Relaxed structures from a DFT study of randomly placed W atoms on Ni sites in NiSi2 (Fm-3m); 5.8 per 100 lattice sites, or 17% of the Ni sites

They can include metastable forms, forms that only their symmetry keeps from distorting, and reference structures, such as a clean host or a free molecule. Many lattices were held, and may come from another functional. Learned potentials proposed many of the starting structures, and made any amorphous part.

A periodic cell (57 Ni, 138 Si and 12 W atoms), relaxed in PBEsol with the lattice free:
207
Lattice="5.4112 -8.2481 8.1646 -10.8988 -8.219 -2.6417 8.1928 -8.1524 -10.8413" pbc="T T T"
Si -1.297 -15.03 -12.189
Ni 2.697 -13.454 -10.951
Ni 0.095 -16.454 -10.88
W -2.895 -13.771 -10.663
W 5.473 -10.688 -10.666
Si 1.402 -14.895 -9.588
Si 4.161 -14.68 -9.61
Si -1.1 -17.9 -9.453
Si -1.149 -15.129 -9.487
Si 1.383 -12.165 -9.54
Si -1.383 -12.118 -9.463
Si 7.219 -9.494 -9.454
Si 1.372 -17.894 -9.449
Si 6.893 -12.274 -9.386
Si 4.042 -12.222 -9.385
Si 3.844 -9.389 -9.368
Si -3.558 -15.533 -9.165
W 2.934 -16.352 -8.316
Ni 0.061 -13.464 -8.275
W -5.103 -13.802 -8.214
Ni 0.118 -19.348 -8.076
Ni 8.411 -10.996 -8.073
Ni -2.678 -10.673 -8.076
W 5.651 -8.1 -8.101
Ni 5.478 -13.572 -8.015
Ni 2.61 -10.888 -8.031
Ni -2.226 -16.775 -7.896
Si -1.274 -14.777 -7.069
Si -3.89 -15.579 -6.877
Si 1.403 -17.754 -6.769
Si 1.385 -14.949 -6.843
Si 6.879 -12.273 -6.768
Si -1.415 -12.233 -6.781
Si 3.963 -6.788 -6.766
Si 4.054 -17.842 -6.662
Si 6.714 -15.016 -6.687
Si 4.103 -14.943 -6.674
Si 9.573 -12.398 -6.715
Si -6.645 -12.344 -6.702
Si 1.309 -12.284 -6.745
Si 4.059 -12.233 -6.742
Si -4.055 -12.047 -6.724
Si 6.979 -9.736 -6.697
Si 4.11 -9.564 -6.72
Si -1.328 -9.453 -6.71
Si 1.314 -9.522 -6.729
Si 3.999 -20.555 -6.574
Si 1.411 -20.53 -6.643
Si -1.229 -18.24 -6.592
Si -4.028 -9.484 -6.618
W -0.29 -16.302 -5.493
W -2.933 -13.881 -5.466
Ni 8.093 -13.674 -5.378
Ni 2.697 -13.566 -5.381
Ni 5.497 -10.99 -5.391
Ni -0.047 -10.918 -5.426
Ni 2.676 -8.195 -5.438
Ni -2.669 -8.078 -5.381
Ni 2.683 -19.148 -5.273
Ni 5.39 -16.414 -5.331
Ni -5.428 -10.82 -5.312
Si 3.961 -15.051 -4.085
Si 12.283 -15.087 -4.074
Si 1.35 -15.031 -4.071
Si 9.565 -12.426 -4.122
Si 1.21 -12.348 -4.052
Si -9.47 -9.678 -4.084
Si 4.046 -9.612 -4.084
Si 1.312 -9.502 -4.125
Si -1.294 -9.447 -4.083
Si 4.122 -6.805 -4.058
Si -1.331 -6.697 -4.095
Si 1.551 -6.658 -4.138
Si 1.425 -4.075 -4.098
Si 1.235 -20.475 -4.003
Si 6.738 -20.399 -4.04
Si 4.01 -17.753 -4.019
Si 1.289 -17.736 -4.048
Si 6.777 -17.714 -3.997
Si 9.424 -17.651 -4.026
Si 6.694 -15.007 -4.042
Si 9.455 -15.047 -4.023
Si -1.379 -12.397 -4.023
Si 6.716 -12.394 -3.996
Si -6.691 -12.304 -3.983
Si 4.031 -12.235 -4.045
Si 6.962 -9.802 -3.995
Si -6.821 -9.585 -3.994
Si -4.042 -9.493 -3.979
Si -4.071 -6.853 -3.99
Si 4.046 -20.538 -3.934
Si -1.443 -17.799 -3.914
Si -4.121 -12.274 -3.909
Si -1.493 -15.069 -3.721
Si -4.091 -15.117 -3.599
Ni 0.199 -7.884 -2.898
Ni 10.882 -13.685 -2.819
Ni 2.524 -10.947 -2.829
Ni -2.727 -5.409 -2.757
Ni 5.409 -19.034 -2.674
Ni 2.689 -16.394 -2.665
Ni 8.006 -16.269 -2.655
Ni 5.258 -13.732 -2.736
Ni 8.228 -11.256 -2.678
Ni -8.145 -11.006 -2.667
Ni -5.55 -8.159 -2.705
Ni 2.791 -5.331 -2.681
Ni -0.084 -19.054 -2.645
Ni 0.049 -13.769 -2.604
Ni -5.519 -13.68 -2.472
W 5.518 -8.287 -2.535
W -2.58 -10.828 -2.41
Ni -2.69 -16.422 -2.264
Si 12.309 -15.094 -1.641
Si -1.082 -9.098 -1.631
Si 9.51 -14.979 -1.361
Si 6.709 -12.388 -1.385
Si 3.905 -12.294 -1.414
Si 1.313 -9.452 -1.414
Si 3.703 -9.519 -1.391
Si -4.134 -6.763 -1.376
Si -1.352 -6.699 -1.382
Si 1.408 -6.7 -1.371
Si 1.335 -4.085 -1.362
Si -4.05 -4.018 -1.383
Si 1.356 -20.215 -1.285
Si 1.325 -17.715 -1.334
Si 4.065 -17.698 -1.309
Si 6.744 -17.72 -1.278
Si 1.362 -15.061 -1.268
Si 4.021 -15.024 -1.294
Si 6.695 -14.948 -1.317
Si 9.578 -12.391 -1.282
Si 1.321 -12.29 -1.318
Si -6.797 -9.677 -1.319
Si -4.408 -9.683 -1.264
Si -9.454 -9.621 -1.326
Si 7.147 -9.607 -1.271
Si -6.819 -6.812 -1.313
Si -1.381 -4.054 -1.341
Si -1.35 -17.85 -1.159
Si -1.278 -15.094 -1.161
Si -1.452 -12.645 -1.209
Si -6.951 -12.435 -1.248
Si -4.073 -12.434 -1.182
Si 4.016 -6.776 -1.246
Si -4.213 -15.116 -1.119
W -0.314 -10.811 -0.064
W 5.358 -10.769 -0.103
Ni 8.091 -13.668 0.008
W -2.75 -8.389 0.018
Ni 0.01 -5.448 0.01
Ni 0.057 -16.451 0.15
Ni 5.425 -16.352 0.072
Ni 2.666 -13.685 0.066
Ni -5.606 -11.224 0.079
Ni 2.541 -8.094 0.087
Ni -2.79 -13.914 0.219
Si 9.538 -12.345 1.336
Si 1.396 -4.172 1.334
Si 1.361 -15.009 1.443
Si 4.065 -14.971 1.412
Si 6.797 -15.007 1.38
Si -6.841 -12.521 1.429
Si 1.27 -12.267 1.376
Si 4.016 -12.268 1.401
Si 6.808 -12.252 1.363
Si -4.091 -10.013 1.376
Si 3.887 -9.511 1.441
Si 1.186 -6.883 1.443
Si 4.021 -6.894 1.404
Si -1.384 -6.801 1.445
Si -1.341 -17.831 1.453
Si -4.165 -15.186 1.525
Si -1.336 -15.138 1.51
Si -4.121 -12.476 1.472
Si -1.455 -12.42 1.508
Si 6.802 -9.582 1.53
Si 1.253 -9.525 1.451
Si -1.491 -9.641 1.743
Ni 5.471 -13.644 2.714
Ni 2.622 -5.61 2.735
Ni -2.733 -16.515 2.773
Ni -5.463 -13.775 2.846
Ni 0.005 -13.749 2.827
Ni 2.604 -10.951 2.811
Ni 8.245 -11.023 2.801
Ni 5.321 -8.251 2.858
Ni -0.083 -8.195 2.921
Ni -2.82 -11.189 2.959
Si -4.017 -15.078 4.128
Si -1.419 -15.079 4.128
Si 1.284 -12.293 4.142
Si 4.046 -12.319 4.052
Si 3.988 -9.63 4.141
Si 6.798 -9.648 4.066
Si 1.283 -6.865 4.144
Si 4.015 -6.874 4.122
Si -1.348 -12.398 4.172
Si -1.497 -9.622 4.17
Si 1.292 -9.579 4.152
Ni -5.271 -16.503 5.339
Ni 5.435 -11.014 5.376
Ni 2.655 -8.185 5.446
Ni -2.731 -13.706 5.508
Ni -0.093 -10.907 5.455
Si 4.125 -9.566 6.724

A periodic cell (57 Ni, 138 Si and 12 W atoms), relaxed in PBEsol with the lattice free:
207
Lattice="8.0805 8.1438 -5.4458 -10.8606 8.2581 -2.6802 -0.0633 8.2833 13.7285" pbc="T T T"
Si -1.323 15.009 -6.801
Si -4.153 15.05 -6.761
Ni -2.705 13.774 -5.373
Ni 0.013 10.922 -5.274
Si 3.718 12.161 -4.18
Si 4.075 6.855 -4.096
Si -1.4 9.54 -4.063
Si 1.361 9.494 -4.056
Si -4.077 12.335 -4.131
Si -1.413 12.334 -4.059
Si -6.754 12.377 -4.069
Si -1.382 15.103 -4.053
Si 3.98 9.436 -3.979
Si -4.18 9.594 -4.03
Si -4.052 15.078 -4.044
Si 1.273 15.068 -4.03
Si 6.835 9.482 -3.85
Si 1.25 12.291 -3.943
Ni 2.763 5.479 -2.773
Ni 0.036 8.067 -2.845
Ni -2.789 10.977 -2.797
Ni -8.024 11.053 -2.698
Ni -5.336 13.68 -2.734
Ni -0.104 13.696 -2.673
Ni -2.735 16.463 -2.699
Ni 5.38 8.121 -2.603
Ni -5.419 8.251 -2.592
Ni 2.576 10.83 -2.648
Si -1.376 9.483 -1.632
Si 1.441 4.15 -1.435
Si -1.337 4.251 -1.411
Si -1.287 6.793 -1.372
Si 1.435 6.863 -1.408
Si 4.054 12.16 -1.434
Si -6.651 12.326 -1.391
Si 1.245 15.022 -1.364
Si -4.11 15.114 -1.361
Si -1.432 17.874 -1.378
Si -4.143 4.219 -1.319
Si 4.092 6.759 -1.331
Si -6.812 6.892 -1.326
Si 1.315 9.417 -1.336
Si 6.779 9.544 -1.345
Si -6.76 9.638 -1.311
Si -4.053 9.621 -1.288
Si 4.032 9.558 -1.347
Si -9.401 9.683 -1.314
Si 1.198 12.184 -1.301
Si -4.07 12.29 -1.344
Si -1.456 12.315 -1.305
Si -1.458 15.045 -1.322
Si -4.1 17.799 -1.327
Si -4.061 6.91 -1.22
Ni 2.712 13.543 -0.213
Ni 0.237 5.434 -0.067
Ni -7.969 13.633 -0.143
Ni -0.156 16.491 -0.09
Ni 2.823 8.159 0.009
Ni 5.415 10.88 0.018
Ni -2.865 13.733 -0.003
Ni -5.441 16.453 0.029
Ni -2.789 19.119 0.03
W -2.655 2.706 0.052
Ni -5.574 5.557 0.063
Ni -8.093 8.291 0.055
Ni -5.432 11.01 0.07
W -2.485 8.351 0.243
W -0.252 10.654 0.154
Si 1.357 14.97 1.036
Si -0.976 3.981 1.267
Si 1.496 4.047 1.342
Si -1.257 6.517 1.28
Si 4.164 6.803 1.301
Si 1.392 6.877 1.288
Si 4.035 12.336 1.298
Si -1.509 15.153 1.336
Si -4.068 6.76 1.442
Si -9.403 9.637 1.434
Si -6.758 9.63 1.415
Si 4.064 9.581 1.406
Si 1.334 12.313 1.351
Si 6.732 12.31 1.377
Si -9.415 12.436 1.44
Si -6.767 12.408 1.404
Si 4.02 14.934 1.357
Si -6.832 15.117 1.381
Si -4.149 15.088 1.423
Si -1.456 17.778 1.437
Si 1.149 17.836 1.385
Si 1.528 9.549 1.467
Si -4.164 12.441 1.452
Si -1.5 12.441 1.507
Si -4.205 17.824 1.454
Si -1.547 20.442 1.48
Si -4.171 9.703 1.557
Si -1.75 9.975 1.905
Ni -2.69 4.966 2.376
Ni 2.795 11.031 2.721
Ni 0.19 2.766 2.848
Ni -5.502 8.247 2.812
Ni -8.064 11.033 2.764
Ni 5.361 13.527 2.822
Ni -5.534 13.813 2.812
W 0.048 13.928 2.832
W 2.446 16.283 2.787
Ni -2.873 16.468 2.759
Ni -0.167 19.182 2.818
Ni -2.996 21.735 2.751
W -0.187 8.263 2.877
Ni -3.046 11.291 3.066
Si -1.684 6.441 3.681
Si 1.541 6.632 3.693
Si -4.11 6.826 4.007
Si -1.292 4.048 4.09
Si 3.961 9.54 4.09
Si 6.654 12.132 4.088
Si -9.537 12.409 4.119
Si 3.982 14.908 4.148
Si -4.14 9.6 4.248
Si -6.772 9.674 4.172
Si 1.247 9.971 4.156
Si 3.983 12.308 4.209
Si -6.838 12.407 4.181
Si 1.409 12.407 4.205
Si 6.576 14.961 4.241
Si -6.957 15.088 4.231
Si -4.205 15.173 4.187
Si -6.955 17.793 4.201
Si -4.278 17.772 4.17
Si -1.453 17.754 4.197
Si -4.306 20.541 4.226
Si -1.48 20.52 4.188
Si -1.424 10.035 4.298
Si -4.263 12.589 4.343
Si -1.508 12.574 4.283
Si -1.5 15.235 4.284
Si 1.14 17.822 4.26
Si 1.283 15.098 4.569
W -2.395 8.061 5.35
W -0.021 5.878 5.407
W 2.297 8.128 5.411
Ni 5.249 16.381 5.433
Ni 5.261 10.872 5.482
Ni -5.488 11.048 5.566
Ni -8.198 13.592 5.619
Ni -5.611 16.405 5.578
Ni 2.573 19.194 5.6
Ni -0.023 21.82 5.641
Ni -0.083 11.252 5.676
Ni 2.755 13.659 5.708
Ni -2.918 13.899 5.681
W -2.871 19.151 5.663
Ni -0.128 16.51 5.785
Si -4.045 9.547 6.836
Si 6.591 14.945 6.834
Si 3.945 17.722 6.829
Si 4.041 12.249 6.92
Si -1.506 12.5 6.926
Si 4.004 15.12 6.93
Si -6.924 17.829 6.946
Si -1.342 9.677 7.002
Si 1.158 9.678 7.046
Si -6.835 12.345 6.982
Si -4.185 12.379 6.964
Si 1.308 12.422 6.978
Si -9.583 14.865 7.001
Si -6.94 15.083 6.98
Si 1.29 15.066 6.974
Si -4.266 15.172 7.036
Si -1.539 15.184 7.014
Si -4.328 17.742 7.038
Si 1.255 17.875 7.005
Si 1.247 20.514 7.003
Si -4.207 20.714 7.016
Si -1.446 17.822 7.122
Si -1.42 20.592 7.055
Si 1.249 6.94 7.279
Si -1.332 6.963 7.25
Ni 2.658 11.025 8.253
Ni -2.781 11.061 8.261
Ni 5.245 13.717 8.296
Ni -0.127 13.791 8.267
Ni 2.594 16.428 8.273
Ni -5.577 19.249 8.345
Ni -5.519 13.726 8.357
W -8.487 16.499 8.447
Ni -2.898 16.46 8.445
Ni -0.009 8.299 8.704
Si 1.328 12.481 9.549
Si -4.193 9.676 9.611
Si -1.483 9.743 9.645
Si 3.997 12.313 9.629
Si -1.548 12.519 9.613
Si 1.302 15.064 9.603
Si 1.267 9.905 9.665
Si -6.882 12.337 9.661
Si -4.162 12.366 9.685
Si -9.685 14.773 9.739
Si -4.259 15.142 9.746
Si -1.486 15.091 9.659
Si -6.853 17.846 9.742
Si -6.852 15.14 9.765
Ni -0.113 11.328 10.847
Ni -2.891 13.829 11.015
Si -1.443 9.757 12.054
Si 1.192 10.048 12.319
W -0.036 8.349 13.562

A periodic cell (57 Ni, 138 Si and 12 W atoms), relaxed in PBEsol with the lattice free:
207
Lattice="-2.6591 -13.5055 0.057 -10.9611 2.8005 -8.203 5.5246 -2.6855 -13.6926" pbc="T T T"
Si -6.861 -11.967 -20.461
Si -6.692 -6.61 -20.534
Si -6.796 -3.919 -20.509
Si -4.044 -1.265 -20.53
Si -6.865 -9.306 -20.415
Ni -5.34 -7.952 -19.222
Ni -5.449 -2.617 -19.16
Ni -8.344 -10.654 -19.13
W -5.309 -13.283 -19.022
Ni -2.71 -5.26 -19.005
Si -6.764 -9.397 -17.912
Si -3.923 -9.348 -17.912
Si -7.104 -12.12 -17.803
Si -6.682 -6.686 -17.815
Si -4.027 -6.693 -17.777
Si -6.793 -3.976 -17.811
Si -4.057 -3.883 -17.777
Si -1.279 -3.933 -17.775
Si -6.898 -1.343 -17.803
Si -4.074 -1.312 -17.75
Si -3.559 -12.188 -17.721
Si -9.549 -12.129 -17.716
Si -1.333 -6.606 -17.667
Si -1.227 -1.309 -17.739
W -5.334 -10.942 -16.624
Ni -8.264 -2.744 -16.515
Ni -7.873 -8.092 -16.406
Ni -2.626 -8.016 -16.384
Ni -5.389 -5.269 -16.446
Ni 0.115 -5.267 -16.43
Ni -2.641 -2.627 -16.39
Ni -5.588 -0.075 -16.448
Ni -2.423 -13.597 -16.248
Ni 0.063 -10.794 -16.173
Si -6.749 -3.889 -15.153
Si -6.807 -12.234 -15.052
Si -9.379 -9.466 -15.055
Si -4.048 -9.413 -15.109
Si -9.201 -6.728 -15.053
Si -4.018 -6.67 -15.147
Si -1.224 -6.68 -15.077
Si -6.752 -6.577 -15.093
Si -3.978 -3.983 -15.112
Si -1.267 -3.97 -15.107
Si -6.868 -1.395 -15.089
Si -4.046 -1.25 -15.133
Si -9.514 -12.197 -14.967
Si -3.924 -12.215 -15.047
Si -6.72 -9.537 -15.038
Si -1.341 -9.39 -14.977
Si 1.402 -6.648 -14.991
Si 1.474 -4.003 -15.045
Si -1.283 -1.314 -15.043
Si -1.142 -14.887 -14.937
Si -1.269 -12.155 -14.878
Si 1.461 -12.136 -14.882
Si 1.447 -9.395 -14.913
Ni -5.437 -7.972 -13.866
Ni -2.574 -5.343 -13.828
Ni -8.14 -5.081 -13.821
Ni -5.26 -2.615 -13.774
Ni -8.109 -10.884 -13.69
Ni -2.685 -10.771 -13.684
Ni 0.075 -8.01 -13.678
Ni 0.097 -2.713 -13.715
Ni 5.441 -2.713 -13.665
Ni -5.331 -13.491 -13.637
Ni 0.12 -13.504 -13.581
Ni 2.825 -10.733 -13.615
Ni 2.726 -5.353 -13.593
W -8.251 -0.109 -13.478
Si -4.121 -6.589 -12.616
Si -4.146 -9.36 -12.536
Si -6.829 -9.32 -12.474
Si -6.845 -6.61 -12.537
Si -3.916 -3.969 -12.523
Si -6.813 -3.811 -12.528
Si -4.006 -12.107 -12.355
Si -1.388 -9.342 -12.377
Si -1.322 -6.667 -12.367
Si -1.262 -4.055 -12.355
Si -9.615 -3.821 -12.405
Si -1.3 -1.358 -12.414
Si -6.739 -12.111 -12.322
Si -1.308 -12.135 -12.273
Si 1.414 -9.4 -12.253
Si -9.543 -6.22 -12.27
Si 1.368 -4.056 -12.267
Si 4.157 -4.052 -12.263
Si 1.435 -1.379 -12.339
Si -6.482 -1.281 -12.315
Si -3.981 -1.255 -12.286
Si 1.435 -14.868 -12.248
Si 1.365 -12.039 -12.22
Si -9.508 -9.663 -12.21
Si 1.423 -6.757 -12.225
Si -9.943 -1.263 -12.241
Si -9.469 -12.081 -12.109
Ni -5.429 -5.226 -11.422
Ni -2.912 -7.906 -11.327
Ni -5.445 -10.624 -11.152
Ni -8.202 -2.38 -11.231
Ni -2.619 -2.678 -11.117
Ni -2.628 -13.61 -11.038
Ni 2.894 -8.117 -10.972
W -8.294 -7.896 -10.952
Ni 0.012 -5.41 -10.91
Ni -11.045 -5.006 -10.895
Ni 2.741 -2.74 -10.949
Ni -5.319 0.092 -10.881
Ni -10.875 -10.791 -10.605
W -0.092 -10.646 -10.644
Si -6.832 -3.941 -10.077
Si -4.125 -6.606 -9.98
Si -4.095 -3.991 -9.988
Si -3.997 -12.021 -9.913
Si -1.754 -9.079 -9.925
Si -6.506 -6.608 -9.821
Si -4.153 -9.335 -9.736
Si -6.689 -11.921 -9.593
Si -6.716 -9.297 -9.557
Si 1.309 -6.913 -9.566
Si -1.383 -3.98 -9.561
Si -9.518 -3.782 -9.641
Si -1.301 -1.398 -9.636
Si 1.382 -1.406 -9.591
Si -6.771 -1.282 -9.599
Si -9.504 -1.24 -9.582
Si -1.269 -12.467 -9.467
Si 1.74 -9.531 -9.495
Si -1.374 -6.708 -9.508
Si -9.825 -6.519 -9.538
Si 1.372 -4.106 -9.55
Si -3.984 -1.352 -9.513
Si 1.473 -12.173 -9.388
Si -9.37 -12.093 -9.419
Si -12.257 -9.368 -9.398
Si -9.593 -9.307 -9.354
Si -9.615 1.394 -9.431
W -2.581 -10.738 -8.284
W -7.972 -5.262 -8.332
W -0.157 -8.574 -8.173
Ni -5.172 -7.859 -8.238
W -3.027 -5.341 -8.19
W -5.486 -2.988 -8.22
Ni 0.086 -2.698 -8.225
Ni -10.902 -2.493 -8.162
Ni -8.149 0.048 -8.193
Ni 0.157 -13.686 -8.124
W -5.156 -13.247 -8.143
Ni -8.038 -10.647 -8.137
Ni -11.07 -7.885 -8.077
Si -9.454 -9.227 -6.857
Si 1.218 -6.798 -6.908
Si 1.294 -4.195 -6.894
Si -1.389 -3.956 -6.868
Si -9.503 -3.885 -6.853
Si -4.018 -1.34 -6.875
Si -1.222 -12.308 -6.751
Si -6.634 -9.332 -6.85
Si -1.505 -6.865 -6.801
Si -9.449 -6.683 -6.828
Si -6.804 -1.321 -6.817
Si -9.503 -1.24 -6.784
Si -6.744 1.404 -6.831
Si -6.806 -12.058 -6.709
Si -4.106 -9.398 -6.728
Si -6.642 -6.672 -6.746
Si 1.403 -1.359 -6.745
Si -1.231 -1.348 -6.746
Si -3.834 -12.058 -6.467
Si -4.152 -6.703 -6.471
Si -6.845 -4.067 -6.464
Si -1.617 -9.405 -6.381
Si -4.119 -4.003 -6.427
Ni -0.182 -5.446 -5.507
W 0.227 -10.74 -5.373
Ni -7.92 -8.038 -5.446
Ni -5.427 -0.006 -5.435
Ni -5.408 -10.723 -5.291
Ni -2.628 -2.637 -5.316
Ni -2.565 -13.516 -5.188
Ni -2.931 -8.079 -5.135
Ni -5.471 -5.37 -5.066
Si -1.493 -6.67 -4.058
Si -4.034 -1.283 -4.113
Si -6.72 -12.175 -4.036
Si -3.973 -12.114 -3.962
Si -1.416 -4.06 -4.019
Si -4.042 -3.963 -3.955
Si -1.29 -1.339 -3.989
Si -1.187 -12.192 -3.852
Si -6.696 -9.421 -3.946
Si -1.344 -9.385 -3.895
Si -6.799 -6.763 -3.912
Si 1.37 -1.359 -3.864
Si -4.092 -9.476 -3.831
Si -4.145 -6.714 -3.803
Ni -2.676 0.022 -2.706
Ni -2.75 -5.315 -2.574
Ni -2.671 -10.805 -2.532
Ni -0.103 -2.733 -2.534
Si -1.335 -9.327 -1.302
Si -1.42 -1.351 -1.291
Si -4.038 -12.148 -1.232
Si -1.36 -6.633 -1.25
Si -1.413 -4.017 -1.205
